First-principles data

GaNi5Se2 in I4/mmm; rVV10; average DOS within approximately ±0.2 eV of the Fermi level: 0.584 states/eV per atom; Voigt–Reuss–Hill shear modulus: 31.79 GPa; Young's modulus E in the Hill approximation: 80.83 GPa; stiffness matrix element C11: 142.7 GPa; stiffness matrix element C12: 41.71 GPa; stiffness matrix element C13: 35.78 GPa
Co2VNb in P4/mmm, zinc incorporated on the cobalt sublattice (Zn_Co), on 1 of 16 sublattice sites; DFT (PBEsol); ΔE_sub: 0.69 eV
YNa3Cl6 in R-3; DFT (PBEsol); bulk modulus: 22 GPa
Ga6CoBa in P4/mmm, zinc incorporated on the gallium sublattice (ZnGa) (next to 5 Ga), Zn doping level: 4.17%; DFT (PBEsol); average DOS within approximately ±0.4 eV of the Fermi level: 0.519 states/eV per atom
Ga3NbZr4 in I4/mcm; MACE-MPA-0 (machine-learned potential); Voigt–Reuss–Hill shear modulus: 51.18 GPa; Young's modulus E in the Hill approximation: 132.3 GPa; stiffness matrix element C11: 190.1 GPa; stiffness matrix element C12: 78.05 GPa; stiffness matrix element C13: 59.05 GPa; stiffness matrix element C33: 183.7 GPa
TiAl7 in P2/m, Ta substituting for Ti, 1 in 4; SCAN+rVV10 (remark: doubtful: it includes the strain energy of another functional's geometry); ΔE_sub: 0.43 eV
Mo3Zr2Si4 in P2_1/c, neutral molybdenum-on-zirconium antisite defect (MoZr), cell size N_atoms = 36; r2SCAN meta-GGA; average outward relaxation of the first-neighbor shell around the defect: -0.067 Å; largest atomic shift in the host crystal: 0.130 Å
KH2NiPO5 in Pmn21; HSE06 hybrid DFT; max. atomic spin moment m_s: 1.764 μB
Ga2In2PdSr in Cmc2_1; SOGGA11; ΔE_f: -0.46 eV atom⁻¹
orthorhombic FeLaO3, hafnium incorporated on the lanthanum sublattice (HfLa), on 1 of 8 sublattice sites; r2SCAN meta-GGA; lattice constant a: 5.627 Å; lattice constant b: 7.851 Å; length of lattice vector c: 5.508 Å; average distance from the dopant site to its 12 nearest neighbors: 2.607 Å; relative variation of the volume per atom: -1.038 %
La6AsS5 in C2/m; r2SCAN meta-GGA; average DOS within approximately ±0.4 eV of the Fermi level: 0.485 states/eV per atom
Sr2CdTeO6 in C2/m, (010) surface, 8.6 Å film; mBEEF (remark: doubtful: it includes the strain energy of another functional's geometry); surface formation energy: 1.08 J/m^2
PbMgSSe in P2/m; r2SCAN meta-GGA; atomic volume: 23.5 Å³ per atom
Cd2RbCsSb2 in P4mm; DFT (PBEsol); average DOS within approximately ±0.4 eV of the Fermi level: 0.112 states/eV per atom; Voigt–Reuss–Hill shear modulus: 10.49 GPa; Young's modulus E in the Hill approximation: 26.72 GPa; stiffness matrix element C11: 44.04 GPa; stiffness matrix element C12: 9.41 GPa; stiffness matrix element C13: 12.42 GPa
CoCrNb in Amm2, neutral niobium-on-cobalt antisite defect (NbCo) (next to 4 Co, 2 Cr and 6 Nb), 36-site supercell, all Δμ = 0 relative to the elemental phases; r²SCAN+rVV10; defect formation enthalpy ΔH_f: 1.04 eV
Li2MnTeO6 in C2; SevenNet-0+D3(BJ) (machine-learned potential); atomic volume: 10.8 Å³ per atom
Ga3In2AlPAs5 in R3; PET-OMat-S (machine-learned potential); transverse sound velocity v_t of the polycrystalline aggregate: 2.626 km/s; Θ_D (elastic): 296.8 K
Sc5In4Ga in P4/mmm, neutral In-on-Ga antisite, 40-atom cell, from the pure elements; r2SCAN meta-GGA; defect formation enthalpy ΔH_f: 0.37 eV
CuScBaTe3 in Cmcm, neutral hydrogen interstitial (H_i), 36-site supercell, all Δμ = 0 relative to the elemental phases; MACE-MPA-0+D3(BJ) (machine-learned potential); defect formation enthalpy ΔH_f: 0.71 eV
D0c AlPt3, tungsten incorporated on the platinum sublattice (WPt) (site 1 of 2), on 1 of 24 sublattice sites; rMS-RPBEl (remark: doubtful); ΔE_sub: 1.19 eV
MgInCl3 in Pm-3m; r2SCAN meta-GGA; lattice constant a: 4.973 Å
Nb2CN in P3m1, neutral niobium vacancy (VNb) (site 2 of 4), cell size N_atoms = 32; r²SCAN+SOC; average DOS within approximately ±0.4 eV of the Fermi level: 0.315 states/eV per atom
(11-20) NiPtHf2Si2 surface in R3m, d_slab = 4.2 Å; HSE06 hybrid DFT (remark: doubtful: it includes the strain energy of another functional's geometry); surface formation energy: 2.22 J/m^2
YNbN2 in Pnma, (010) surface, 8.1 Å film; DFT-LDA; average DOS within approximately ±0.2 eV of the Fermi level: 0.428 states/eV per atom